Calculated properties

* In2C (P63/mmc): TM mean density of states in a window of roughly ±0.2 eV centred on EF 0.103 states/eV per atom
* Mg2SeTe (R-3m): r2SCAN mass per unit volume 4.551 g/cc, average nearest-neighbor distance 2.825 Å, lattice parameter along the a axis 4.037 Å, lattice parameter c 19.80 Å, shortest interatomic distance involving Mg 2.793 Å